Nb (No. 227) by PBEsol+DMFT => long-time d-shell moment in the paramagnet (maximum over sites) 0.103 Bohr magnetons, instantaneous d-shell moment (maximum over sites) 1.772 Bohr magnetons, quasiparticle mass enhancement 1.106
B-V2O5 (C2/c), Cl substituting for O (site 1 of 3), 10% Cl by PBEsol+DMFT => long-time d-shell moment in the paramagnet (maximum over sites) 0.773 Bohr magnetons, instantaneous d-shell moment (maximum over sites) 1.617 Bohr magnetons
chalcopyrite CdSiAs$_2$ (No. 122), palladium-on-cadmium substitution, 1 out of 10 by PBEsol+DMFT => long-time d-shell moment in the paramagnet (maximum over sites) 0.029 Bohr magnetons, instantaneous d-shell moment (maximum over sites) 0.666 Bohr magnetons
Heusler MnCo$_2$Ge, iridium-on-manganese substitution, 1 out of 8 by PBEsol+DMFT => long-time d-shell moment in the paramagnet (maximum over sites) 3.459 Bohr magnetons, instantaneous d-shell moment (maximum over sites) 3.630 Bohr magnetons
Mo$_3$VSe$_3$Te$_5$ (No. 156), neutral selenium vacancy (site 1 of 3), 36-atom supercell by PBEsol+DMFT => long-time d-shell moment in the paramagnet (maximum over sites) 1.289 Bohr magnetons, instantaneous d-shell moment (maximum over sites) 2.199 Bohr magnetons
CrHfCN (No. 156), neutral hafnium antisite on the chromium site (site 1 of 3), 48-atom supercell by PBEsol+DMFT => long-time d-shell moment in the paramagnet (maximum over sites) 2.573 Bohr magnetons, instantaneous d-shell moment (maximum over sites) 2.939 Bohr magnetons
K$_2$TiFeO$_6$ (No. 99) by PBEsol+DMFT => long-time d-shell moment in the paramagnet (maximum over sites) 2.644 Bohr magnetons, instantaneous d-shell moment (maximum over sites) 2.968 Bohr magnetons
Nb2MoAl9 (C2/m), neutral Nb-on-Al antisite (site 3 of 5), 36-atom cell by PBEsol+DMFT => long-time d-shell moment in the paramagnet (maximum over sites) 0.322 Bohr magnetons, instantaneous d-shell moment (maximum over sites) 1.750 Bohr magnetons